{"formula": "cuprostibite (Cu2Sb)", "case": "neutral Cu vacancy (VCu) (9-fold site), 24-atom supercell, Sb-rich conditions", "xc": "PET-OMAD-S (machine-learned potential)", "energy of formation [eV]": 0.16}
{"formula": "tetragonal Mo3W4", "sg": "I4/mmm, #139", "case": "neutral W vacancy (VW) (next to 4 Mo and 4 W), 35-atom supercell, W-rich conditions", "xc": "PET-OMAD-S (machine-learned potential)", "energy of formation [eV]": 3.28}
{"formula": "tetragonal C2TaTi", "sg": "P4/mmm, #123", "case": "neutral Ta vacancy (VTa), 32-site supercell, all Δμ = 0 relative to the elemental phases", "xc": "r²SCAN+SOC", "remark": "doubtful: it includes the strain energy of another functional's geometry", "energy of formation [eV]": 6.55}
{"formula": "monoclinic Al6NbTi", "sg": "C2/m, #12", "case": "neutral interstitial H atom (H_i), 24-site supercell, all Δμ = 0 relative to the elemental phases", "xc": "LDA", "remark": "doubtful: it includes the strain energy of another functional's geometry", "energy of formation [eV]": -0.15}
{"formula": "MgZnO2", "sg": "C2/m", "case": "neutral O vacancy (next to 4 Mg and 2 Zn), 24-atom cell, from the pure elements", "xc": "r2SCAN", "energy of formation [eV]": 6.10}
{"formula": "TiHfCN", "sg": "R3m", "case": "neutral N-on-C antisite, 28-atom cell, from the pure elements", "xc": "rev-vdW-DF2", "remark": "doubtful: it includes the strain energy of another functional's geometry", "energy of formation [eV]": -2.02}
{"formula": "Bi5SbTe9", "case": "neutral Bi-on-Te antisite (site 7 of 9) in a sheet, 30-atom cell, from the pure elements", "xc": "PET-OMAD-S (machine-learned potential)", "energy of formation [eV]": 0.77}
{"formula": "tetragonal Ga4Ti2Y", "sg": "I4/mmm, #139", "case": "neutral interstitial H atom (H_i), 28-site supercell, all Δμ = 0 relative to the elemental phases", "xc": "LDA", "energy of formation [eV]": -0.58}